compound, case, method, result
clean InN (10-10), "reaction B(C2H5)3(g) → B(C2H5)2* + C2H5* (dissociative adsorption; B(C2H5)2 goes to the N atom and C2H5 to the In atom) at two bonded surface atoms (bare In and bare N), lateral cell area of 1.61 nm²", r2SCAN+rVV10, product-state bond length of the newly formed B–N bond 1.45 angstrom; product-state bond length of the newly formed C–In bond 2.18 angstrom
clean GaN (10-10), "reaction B(C2H5)3(g) → B(C2H5)2* + C2H5* (dissociative adsorption; B(C2H5)2 goes to the N atom and C2H5 to the Ga atom) at two bonded surface atoms (bare Ga and bare N), lateral cell area of 1.32 nm²", r2SCAN+rVV10, product-state bond length of the newly formed B–N bond 1.47 angstrom; product-state bond length of the newly formed C–Ga bond 1.97 angstrom